DFT results

crystal, space group, theory, remark, result
As2Ba8Cr4Hf5O20Sc2V2, #123, r2SCAN meta-GGA, the magnetic order is undecided, magnetization M 0.20 μB/atom
ScW, #129, r2SCAN meta-GGA, the magnetic order is undecided, largest atom-resolved magnetic moment 0.57 Bohr magnetons; magnetization 0.16 T; abs((N_↑ − N_↓)/(N_↑ + N_↓)) at EF 3 %; energetic preference for ferromagnetism over the lowest-lying alternative ordering 0.0 meV per magnetic atom
CMo4, #10, r2SCAN meta-GGA, -, magnetization M 0.00 μB/atom
IO6RuSr2, #31, r2SCAN meta-GGA, -, volumetric mass density 4.80 g cm⁻³; formation energy with respect to competing phases 28 meV/atom; cohesive energy 4.67 eV atom⁻¹
Fe3Ir4Si, R-3m, r2SCAN meta-GGA, -, formation energy -0.18 eV atom⁻¹
HfTiMn3SiH3, R3m, DFT (PBEsol), -, formation energy -0.45 eV atom⁻¹
Cr7Ge, #115, r2SCAN meta-GGA, -, formation energy 0.02 eV atom⁻¹
Zr2Mn3Bi, P63/mmc, r2SCAN meta-GGA, -, largest atom-resolved magnetic moment 3.55 Bohr magnetons; magnetization 0.00 T; abs((N_↑ − N_↓)/(N_↑ + N_↓)) at EF 0.00 %; energetic preference for ferromagnetism over the lowest-lying alternative ordering -31 meV per magnetic atom
Fe6C, P-31m, r2SCAN meta-GGA, -, volumetric mass density 7.43 g cm⁻³; formation energy with respect to competing phases 171 meV/atom; cohesive energy 4.92 eV atom⁻¹; N(EF) 0.75 per eV per atom
CdFeInO4, #74, r2SCAN+U, -, volumetric mass density 6.39 g cm⁻³; formation energy with respect to competing phases 25 meV/atom
AgKO2Tm, #160, r2SCAN meta-GGA, 4f moments left out, magnetization M 0.00 μB/atom
InLa3O6, #148, r2SCAN meta-GGA, -, formation energy -3.22 eV atom⁻¹
CoCrLaSi2, #129, r2SCAN meta-GGA, -, magnetization M 0.00 μB/atom
NdO6Sc2Y, #26, r2SCAN meta-GGA, -, average volume per atom 12.6 Å3/atom
Al3Ni2Si, #129, r2SCAN meta-GGA, -, formation energy -0.46 eV atom⁻¹
AgHg2InTe4, #111, HSEsol, -, calculated bandgap 0.34 eV